- the third transition state in the aqueous cleavage of the Si-O bond of SiF3-OAl(OH)3⁻ (a cluster model of a silicate of Al) by HF2⁻, 3 further explicit waters, etchant at 1 mol/L, associative path; at this point: H transfer: ωB97M-V/SMD//B3LYP-D4 (remark: continuum solvation is poor at so high a charge) Wiberg index of the scissile Si–O bond to the leaving group 0.47, IAO charge on the central Si atom 1.98 e, IAO partial charge of the leaving oxygen atom -0.89 e
- InP (space group No. 216), ordered Al-for-In substitution (1 per 8 In sites), F-43m In7AlP8 cell, zero net charge, [111] tensile loading, transverse and shear stresses relaxed: PBEsol true tensile stress at 1% strain 1.09 GPa, true tensile stress at 2.5% strain 2.73 GPa, true tensile stress at 5% strain 5.41 GPa, true tensile stress at 7.5% strain 7.83 GPa, true tensile stress at 10% strain 9.95 GPa, true tensile stress at 12.5% strain 11.6 GPa
- bare, unpassivated (001) surface of the monoclinic polymorph of HfO2, surface Hf atom (bonded to 5 O, and to 3 F of the adsorbate; 1.1 Å below the adsorbate-free surface's top heavy atom) beside intact adsorbed WF6, adsorbate coverage of 0.95 per nm²: PBEsol ΔSCF on r²SCAN+rVV10 geometries (remark: its lab check passed, but had no case like this; the surface is metastable, as it has a lower form; its calibration, in a metal, may not carry over; at best metastable, as a reacted form is lower; a bond of the surface opens; less sure for a transition metal in a compound) Hf 4f7/2 core ionization energy (relative to the vacuum level of the surface with no adsorbate, calibrated using one experimental peak) 22.32 eV
- clean amorphous Al2O3 surface, surface Al atom (bonded to 4 O; 2.2 Å below the adsorbate-free surface's top heavy atom) beside intact adsorbed pyridine, adsorbate coverage of 0.90 per nm²: HSE06 ΔSCF on r²SCAN+rVV10 geometries (remark: one small patch, and a learned potential made the glass; a bond of the surface opens) Al 2p3/2 core-level shift with respect to the substrate line 0.38 eV